DFT results

We ran DD-PBE0 on HSE06 geometries on the complex formed by interstitial F and a Zr atom occupying an In lattice site in bixbyite indium oxide (#206) (charge +1, spin 1/2, on the In site with 6 O at a mean 2.19 Å, about C1 symmetry, nucleus: Zr with 6 O at 2.08 to 2.19 Å and 1 F at 2.09 Å, part of the defect, 2.14 Å from the atom with the most spin) (remark: a lower, rearranged state exists; the isotropic part lacks core polarization) and found that its ⁹¹Zr anisotropic hyperfine coupling constant b (A∥ = a + 2b) is -0.41 MHz.
When the reaction SiH2SiH2* → 2 SiH2* on Ni-terminated δ-Ni2Si(100) (axes b < a < c) precovered with 2.9 PF3 per nm² (1.05 nm² cell) is calculated with harmonic transition-state theory on rev-vdW-DF2 (remark: this method missed its lab check on clean surfaces' barriers; the layer rearranges into a higher form than its reference, and a lower one may exist; an earlier saddle may be higher), the log10 of the forward rate constant in s⁻¹ at 200 °C is 2.9, the log10 of the forward rate constant in s⁻¹ at 300 °C is 4.7, the log10 of the forward rate constant in s⁻¹ at 400 °C is 6.0 and the base-10 logarithm of the per-site reverse rate constant in s⁻¹ at 300 °C and unit coverages is 5.8.
We ran PBEsol ΔSCF on r²SCAN+rVV10 geometries on a surface Hf atom (bonded to 4 O and 2 F, and to O of the adsorbate; 1.1 Å below the adsorbate-free surface's top heavy atom) beside intact adsorbed CO2 on fluorinated monoclinic HfO2(001), with 7.6 bridging F per nm² (coverage 0.95 per nm²) (remark: its lab check passed, but had no case like this; one of several forms of this termination; the surface is metastable, as it has a lower form; less sure for a transition metal in a compound) and found that its Hf 4f7/2 CLS relative to the substrate component is 0.24 eV.
When a C atom (in C2H6N; bonded to 3 H and N; one of 2 alike) of reacted HfCp(NMe2)3 (split into C9H17HfN2 (on Ge) and C2H6N (on Si)) on bare Si₀.₅Ge₀.₅(100) slab with surface dimers buckled in a p(2 × 2) pattern (areal coverage of 0.82 per square nanometer) is calculated with PBEsol ΔSCF on r²SCAN+rVV10 geometries (remark: its lab check passed, but had no case like this; one random arrangement of the alloy; other products may be lower), the C 1s core ionization energy (relative to the vacuum level of the surface with no adsorbate, calibrated using one experimental peak) is 290.18 eV.
When the aqueous cleavage of the Si-Si bond of Si(OH)-Si at a corner of a ten-atom cage cut from silicon and capped with H, as on a (111) face (a cluster model of silicon) by acid hydrolysis with H3O⁺ (3 extra explicit H2O, [etchant] = 1 M, direct route, no adduct) is calculated with r²SCAN-D4/SMD//B3LYP-D4 (remark: this method missed its lab check; the change with temperature is unreliable; probably too high, as the hydronium must stay beside the bond), the lg(k/s⁻¹) per bond from Eyring theory at 80 °C and c(etchant) = 1 mol/L is -11.5 and the lg(k/s⁻¹) per bond from Eyring theory at 160 °C and c(etchant) = 1 mol/L is -9.1.
When an In atom (bonded to 6 O; 3.81 Å from the defect) at an O vacancy (charge +2; the missing O was bonded to 4 In; nearest metals In at 2.2 Å, In at 2.4 Å, In at 2.5 Å, In at 2.5 Å and In at 3.0 Å) in a-In–Ga–Zn–O with cation ratio In:Ga:Zn = 3:2:1 is calculated with LAK on r²SCAN geometries (remark: such values missed their lab check, which had only other elements; a learned potential made the glass; the sign means little, as η is near 1), the QCC C_Q for In-115 is 125 MHz.
When an O atom (bonded to 4 In; 2.87 Å from the defect) at an O vacancy (charge 0; the missing O was bonded to 4 In; nearest metals In at 1.6 Å, In at 2.2 Å, In at 2.2 Å, In at 2.6 Å and In at 3.6 Å) in a-InGaO (In:Ga = 2:1) is calculated with r²SCAN (remark: not checked against measurements; a learned potential made the glass; with the core hole its sign may differ), the initial-state O 1s core-level binding energy shift relative to the O average in the defect-free film is 0.62 eV and the O 1s binding energy shift without final-state effects, relative to the same atom in the absence of the defect is 0.30 eV.
We ran r²SCAN on chlorine on the carbon sublattice at the C core of a basal 90° Shockley partial in silicon carbide (SiC) (#186) (4H polytype, Burgers vector 1/3⟨1-100⟩, line along ⟨11-20⟩, glide plane (0001), core structure: glide set, with the single-period reconstruction, one defect per 12.3 Å of line) and found that its shortest bond length of Cl at the dislocation core in the +1 charge state is 2.15 Å, its Löwdin charge on Cl at the dislocation core in charge state +1 is 0.15 e, its core-centre distance of the minimum-energy site, charge +1 is 3.6 Å and its excess Voronoi volume of its most stable site in the clean dislocation core, for charge state +1 is 3.4 %.